r²SCAN+rVV10 run on hydroxylated monoclinic HfO2(001), with 7.6 bridging OH per nm², etch step *Hf + *OH + HCl(g) + H2O(g) → *Hf-Cl + H2O(g) + H2O(g) (HCl turning OH into H2O, with H2O as the proton's relay), 1.06 nm² cell finished: bond distance of the new Hf–Cl bond in the final state = 2.51 Å